| Crystal | Symmetry | Theory | Result |
|---|---|---|---|
| InBiS₂ | C2/m, monoclinic | r2SCAN+rVV10 | bulk modulus 49 GPa |
| Gd₃BO₃S₃ | P1̄, triclinic | r2SCAN | C11 160 GPa; C12 61.6 GPa; C13 72.7 GPa; C22 170 GPa; C23 69.4 GPa; C33 160 GPa |
| Sn₂CuPd | P3̄m1, trigonal | r2SCAN | free-carrier plasma frequency 7.26 eV; rms electron group velocity at E_F 11.1 ×10⁵ m/s; electrical resistivity times electron MFP 10.6 ×10⁻¹⁶ Ω m²; lowest plasma frequency ω_p 6.25 eV; largest intraband plasma frequency 7.71 eV; resistivity–mean free path product along the best axis 9.69 ×10⁻¹⁶ Ω m² |
| Nb₆Ta₅Zr | Immm, orthorhombic | r2SCAN | Zr 4d contribution to N(E_F) in states per eV per Zr atom 1.33; Ta 5d contribution to N(E_F) in states per eV per Ta atom 1.12; Nb 4d contribution to N(E_F) in states per eV per Nb atom 1.29 |
| Rb₆BrCl₅ | C2/m, monoclinic | r2SCAN+rVV10 | ΔE(VB1–VB2) 0.00 eV |
| Cu(NH3)2Cl2 | Cmcm | HSE06 | calculated VBM–CBM gap 3.3 eV |
| RbTcCl6 | R-3m | r2SCAN+rVV10 | Im ε_inter at ħω = 3 eV 3.3; Im ε_inter at ħω = 5 eV 2.4 |
| ZnNb4Te8 | F-43m | r2SCAN+rVV10 | first-neighbor distance r(Zn–Te) 2.62 Å; first-neighbor distance r(Nb–Te) 2.73 Å |
| Mg₂Li₂RbF₇ | I4/mmm, tetragonal | r2SCAN | r²SCAN energy gap without spin-orbit interaction 8.38 eV |
| C₄H₁₄CaN₂O₇ | P1̄, triclinic | r2SCAN+rVV10 | C24 -6.2 GPa; C25 4.3 GPa; C26 3.4 GPa; C34 -2.7 GPa; C35 7.9 GPa; C36 0.4 GPa |
| Li2AlB5O10 | P21/c | r2SCAN | electron effective mass m_e* along the c direction 0.54 m0; conduction-band effective mass along the bc-plane normal 0.62 m0; electron effective mass along [010] 0.74 m0 |
| Sc₈Y | I4/mmm, tetragonal | r2SCAN | L* 72; CIELAB a* 3; CIELAB b* 2; CIELAB chroma C* 4 |